Simulation summary

Br substituting for O in Sn2CN2O [Pccn, No. 56] (1 of 8 replaced) was studied in r2SCAN+rVV10, where its M_tot per cell equals 1 Bohr magnetons and its largest local magnetic moment (spin contribution) equals 0.069 Bohr magnetons.

A neutral Co vacancy defect in Fe-Rh-Co compound FeRh2Co [I-4m2, No. 119] (32 atoms per supercell) was studied in DFT (r2SCAN) (remark: doubtful), where its M_tot per cell equals 52.95 Bohr magnetons.

Co substituting for Ag in AgNCO [R-3, No. 148] (8.33% Co doping) was studied in DFT (PBEsol), where its M_tot per cell equals 2 Bohr magnetons and its largest local magnetic moment (spin contribution) equals 1.691 Bohr magnetons.

Within TPSS, W substituting for Nb in lithium niobium chloride LiNbCl6 [R-3, No. 148] (1 of 4 replaced) is found to have a M_tot per cell of 1 Bohr magnetons and a largest local magnetic moment (spin contribution) of 0.697 Bohr magnetons.

Within r2SCAN+D3(BJ), Sr substituting for La in cesium rubidium lanthanum oxide CsRbLa2O4 [P-6m2, No. 187] (1 of 8 replaced) is found to have a M_tot per cell of 1 Bohr magnetons and a largest local magnetic moment (spin contribution) of 0.147 Bohr magnetons.

N substituting for O (3-fold site) in Rb2H2SeO2Cl4 [Cmc2_1, No. 36] (1 of 8 replaced) was studied in hybrid DFT (HSE06), where its M_tot per cell equals 1 Bohr magnetons.

As substituting for Te (site 2 of 3) in Mg3Cd2ZnTe6 [P-4m2] (1 in 24) was studied in DFT (r2SCAN) (remark: doubtful), where its M_tot per cell equals 0.911 Bohr magnetons and its largest local magnetic moment (spin contribution) equals 0.248 Bohr magnetons.

Within DFT (r2SCAN), Nb substituting for Mg in magnesium carbide MgC2 [P4_2/mnm, No. 136] (1 of 16 replaced) is found to have a M_tot per cell of 1 Bohr magnetons.

As substituting for S in MoSCl3 [P-1, No. 2] (1 of 8 replaced) was studied in N12, where its M_tot per cell equals 7.002 Bohr magnetons and its largest local magnetic moment (spin contribution) equals 0.793 Bohr magnetons.

A neutral K self-interstitial in KICl2 [C2/c, No. 15] (32 atoms per supercell) was studied in WC, where its M_tot per cell equals 1 Bohr magnetons and its largest local magnetic moment (spin contribution) equals 0.258 Bohr magnetons.

Er substituting for La in tetragonal LaVO4 [I41/amd] (1 in 6) was studied in DFT (PBEsol), where its M_tot per cell equals 3 Bohr magnetons and its largest local magnetic moment (spin contribution) equals 2.864 Bohr magnetons.

Pb substituting for In in InPO4 [I41/amd] (1 in 8) was studied in Hartree-Fock, where its M_tot per cell equals 1 Bohr magnetons and its largest local magnetic moment (spin contribution) equals 0.437 Bohr magnetons.

A neutral Cu vacancy in CuInAl4O8 [F-43m] (56-atom cell) was studied in DFT (LDA), where its M_tot per cell equals 1 Bohr magnetons and its largest local magnetic moment (spin contribution) equals 0.257 Bohr magnetons.

Within DFT (r2SCAN), Pd substituting for Al in YAP (YAlO3) (12.5% Pd doping) is found to have a M_tot per cell of 1 Bohr magnetons and a largest local magnetic moment (spin contribution) of 0.606 Bohr magnetons.

Within MS0, a neutral As vacancy defect (site 4 of 4) in Ga2Al2PAs3 [Cm, No. 8] (32 atoms per supercell) (remark: doubtful) is found to have a M_tot per cell of 0.333 Bohr magnetons and a largest local magnetic moment (spin contribution) of 0.030 Bohr magnetons.

Within RS-DDH, Cd substituting for B in NaBTiO4 [I-4] (1 in 5) is found to have a M_tot per cell of 1 Bohr magnetons and a largest local magnetic moment (spin contribution) of 0.089 Bohr magnetons.

Within v2-sregTM, a neutral As vacancy defect (site 4 of 5) in Al8PAs5Sb2 [Cm, No. 8] (32 atoms per supercell) (remark: doubtful) is found to have a M_tot per cell of 0.144 Bohr magnetons and a largest local magnetic moment (spin contribution) of 0.019 Bohr magnetons.

A neutral In vacancy defect (site 3 of 3) in indium gallium aluminum phosphide In3Ga2AlP6 [Pm, No. 6] (24 atoms per supercell) was studied in DFT (PBEsol) (remark: doubtful: the moment doesn't fit the electron count, so bands are partly filled on this k-mesh), where its M_tot per cell equals 0.843 Bohr magnetons and its largest local magnetic moment (spin contribution) equals 0.162 Bohr magnetons.

Within DFT (LDA), a neutral In vacancy defect (site 1 of 3) in scandium indium nitride Sc2In3N5 [R3m, No. 160] (30 atoms per supercell) is found to have a M_tot per cell of 3 Bohr magnetons and a largest local magnetic moment (spin contribution) of 0.841 Bohr magnetons.

Within DFT (r2SCAN), a neutral La vacancy defect in rhombohedral perovskite LaCoO3 (40 atoms per supercell) (remark: doubtful: the moment doesn't fit the electron count, so bands are partly filled on this k-mesh) is found to have a M_tot per cell of 16.16 Bohr magnetons and a largest local magnetic moment (spin contribution) of 1.835 Bohr magnetons.

Within DFT (PBEsol), Ge substituting for Bi (3-fold site) in HP-Bi2O3 (1 of 16 replaced) is found to have a M_tot per cell of 1 Bohr magnetons and a largest local magnetic moment (spin contribution) of 0.133 Bohr magnetons.

Within hybrid DFT (HSE06), Cr substituting for Ti in α-Ti2O3 (25% Cr doping) is found to have a M_tot per cell of 2 Bohr magnetons and a largest local magnetic moment (spin contribution) of 2.550 Bohr magnetons.

Within TASK, a neutral Pd vacancy in a sheet of PdCl2 (36-atom cell) is found to have a M_tot per cell of 2 Bohr magnetons and a largest local magnetic moment (spin contribution) of 0.493 Bohr magnetons.

Within vdW-DF2, Bi substituting for Mn in Sr2MnTe2F2 [P-4m2, No. 115] (1 of 4 replaced) is found to have a M_tot per cell of 4 Bohr magnetons and a largest local magnetic moment (spin contribution) of 4.281 Bohr magnetons.

Within DFT (PBEsol), a neutral Sb vacancy defect (site 1 of 3) in In7GaAs5Sb3 [R3m, No. 160] (48 atoms per supercell) (remark: doubtful: it relaxed to a cell whose proportions differ from the given one's by over 8%) is found to have a M_tot per cell of 0.389 Bohr magnetons and a largest local magnetic moment (spin contribution) of 0.035 Bohr magnetons.

Within DFT (PBEsol), Pb substituting for Au in RbKAuSb [Amm2] (1 in 8) is found to have a M_tot per cell of 1 Bohr magnetons and a largest local magnetic moment (spin contribution) of 0.211 Bohr magnetons.

Nb substituting for Sn in rock-salt SnSe [Fm-3m] (1 in 16) was studied in DFT (PBEsol) (remark: doubtful: the moment doesn't fit the electron count, so bands are partly filled on this k-mesh), where its M_tot per cell equals 1.631 Bohr magnetons and its largest local magnetic moment (spin contribution) equals 1.125 Bohr magnetons.

Br substituting for Te in MgTe [F-43m] (1 in 27) was studied in PBEsol+D3(BJ)-ATM (remark: doubtful), where its M_tot per cell equals 0.000 Bohr magnetons and its largest local magnetic moment (spin contribution) equals 0.000 Bohr magnetons.

Within DFT (r2SCAN), Fe substituting for Mn in Ca2MnSbO6 [P2_1/m, No. 11] (1 of 4 replaced) (remark: not the ground state) is found to have a M_tot per cell of 17 Bohr magnetons and a largest local magnetic moment (spin contribution) of 4.013 Bohr magnetons.

Within DFT (r2SCAN), a neutral Al self-interstitial in iron aluminum fluoride FeAlF6 [P-31c, No. 163] (48 atoms per supercell) is found to have a M_tot per cell of 27 Bohr magnetons and a largest local magnetic moment (spin contribution) of 4.071 Bohr magnetons.

A neutral Bi-on-I antisite in PrBi2O4I [P4/mmm, No. 123] (32 atoms per supercell) was studied in hybrid DFT (HSE06), where its M_tot per cell equals 6.001 Bohr magnetons and its largest local magnetic moment (spin contribution) equals 1.661 Bohr magnetons.

Ni substituting for B in CuBS2 [I-42d] (1 in 10) was studied in DFT (PBEsol) (remark: doubtful: the moment doesn't fit the electron count, so bands are partly filled on this k-mesh), where its M_tot per cell equals 2.554 Bohr magnetons and its largest local magnetic moment (spin contribution) equals 0.981 Bohr magnetons.